Computed values

tetragonal rutile tin dioxide, Cr on the Sn site (Cr_Sn), overall spin moment 1 μB when the defect charge is +1, 2 μB when it is 0 / HISS (remark: the spin is unsure) / mass-weighted atomic displacement between the relaxed +1 and 0 charge states: 2.46 amu^½ Å / maximum atomic displacement between charge states +1 and 0: 0.13 Å
alpha-Al2O3 (space group R-3c), C on O's site, net spin 1 μB at charge -1 and 0 μB at charge -2, in a metastable form at charge -2 / HSE06 / mass-weighted atomic displacement between the relaxed -1 and -2 charge states: 1.28 amu^½ Å / maximum atomic displacement between charge states -1 and -2: 0.10 Å
Ga substituting for As near the interface of Al2O3 with the cation-terminated In0.5Ga0.5As(001) surface, distance into In0.5Ga0.5As from interface 1 of 2.6 Å, interface 1 being the upper (001) face of In0.5Ga0.5As with cation termination, against Al2O3, neighbours 2 Ga + 2 In / HSE06 (remark: one site in one model; one charge is only metastable; includes a wider rearrangement of the stack; not converged with the cell's size; this method missed its lab check; includes rebonding) / ΔQ between the relaxed geometries of charge states 0 and -2: 14.1 amu^½ Å
zinc oxide, P on the O site (P_O), overall spin moment 1 μB when the defect charge is +2, 0 μB when it is +1 / HISS (remark: one charge is never the lowest (negative U)) / mass-weighted atomic displacement between the relaxed +2 and +1 charge states: 5.53 amu^½ Å / maximum atomic displacement between charge states +2 and +1: 0.39 Å
hexagonal La2O3 (space group P-3m1), Sc on La's site, net spin 0 μB at charge 0 and 1 μB at charge -1 / DD-r²SCAN / mass-weighted atomic displacement between the relaxed 0 and -1 charge states: 2.76 amu^½ Å / maximum atomic displacement between charge states 0 and -1: 0.12 Å
α-quartz silica (space group P3_221), B interstitial (B_i), total magnetic moment 0 μB for q = +1 and 1 μB for q = 0, metastable configuration at q = +1 / DD-r²SCAN (remark: one charge is never the lowest (negative U)) / mass-weighted atomic displacement between the relaxed +1 and 0 charge states: 3.68 amu^½ Å / maximum atomic displacement between charge states +1 and 0: 0.48 Å
cubic diamond (carbon), substitutional Nb dopant (Nb_C), overall spin moment 1 μB when the defect charge is 0, 2 μB when it is -1 / r²SCAN / mass-weighted atomic displacement between the relaxed 0 and -1 charge states: 0.28 amu^½ Å / maximum atomic displacement between charge states 0 and -1: 0.02 Å
aluminum nitride, complex of O on the N site and the H interstitial (O_N–H_i), overall spin moment 1 μB when the defect charge is +1, 0 μB when it is 0 / r²SCAN (remark: one charge is never the lowest (negative U)) / mass-weighted atomic displacement between the relaxed +1 and 0 charge states: 1.47 amu^½ Å / maximum atomic displacement between charge states +1 and 0: 0.28 Å
monoclinic gallium oxide, Ir on the Ga site (Ir_Ga), 6-fold O-coordinated Ga site, mean distance 2.00 Å, total magnetic moment 2 μB for q = +2 and 1 μB for q = +1 / r²SCAN / mass-weighted atomic displacement between the relaxed +2 and +1 charge states: 1.31 amu^½ Å / maximum atomic displacement between charge states +2 and +1: 0.08 Å
gallium phosphide, As on the Ga site (As_Ga), overall spin moment 0 μB when the defect charge is 0, 1 μB when it is -1 / HISS / mass-weighted atomic displacement between the relaxed 0 and -1 charge states: 4.60 amu^½ Å / maximum atomic displacement between charge states 0 and -1: 0.50 Å
C-type yttrium oxide, Cl on the O site (Cl_O), overall spin moment 0 μB when the defect charge is +1, 1 μB when it is 0 / DD-r²SCAN / mass-weighted atomic displacement between the relaxed +1 and 0 charge states: 2.78 amu^½ Å / maximum atomic displacement between charge states +1 and 0: 0.14 Å
silicon, complex of a substitutional Al dopant and a substitutional Ga dopant (Al_Si–Ga_Si), overall spin moment 1 μB when the defect charge is -1, 0 μB when it is -2 / r²SCAN (remark: the pair isn't bound at some charges) / mass-weighted atomic displacement between the relaxed -1 and -2 charge states: 1.52 amu^½ Å / maximum atomic displacement between charge states -1 and -2: 0.12 Å
zirconium silicate (space group I4_1/amd), N on the O site (N_O), total magnetic moment 0 μB for q = +5 and 1 μB for q = +4, metastable configuration at q = +4 / r²SCAN (remark: it has rearranged away from the named sites; the same atoms are lower as another defect; an unsure charge correction) / mass-weighted atomic displacement between the relaxed +5 and +4 charge states: 9.74 amu^½ Å / maximum atomic displacement between charge states +5 and +4: 1.32 Å
m-zirconia, Ga on the Zr site (Ga_Zr), total magnetic moment 2 μB for q = +1 and 1 μB for q = 0, metastable configuration at q = +1 / r²SCAN (remark: the same atoms are lower as another defect; one charge would lose its carrier to a band) / mass-weighted atomic displacement between the relaxed +1 and 0 charge states: 1.94 amu^½ Å / maximum atomic displacement between charge states +1 and 0: 0.14 Å
beta-silicon carbide, Cl on the C site (Cl_C), overall spin moment 1 μB when the defect charge is +2, 0 μB when it is +1 / r²SCAN / mass-weighted atomic displacement between the relaxed +2 and +1 charge states: 0.27 amu^½ Å / maximum atomic displacement between charge states +2 and +1: 0.02 Å
ordered Hf0.5Zr0.5O2 (space group Pc), Ge on the Hf site (Ge_Hf), overall spin moment 0 μB when the defect charge is 0, 1 μB when it is -1 / r²SCAN (remark: one charge is never the lowest (negative U)) / mass-weighted atomic displacement between the relaxed 0 and -1 charge states: 4.40 amu^½ Å / maximum atomic displacement between charge states 0 and -1: 0.62 Å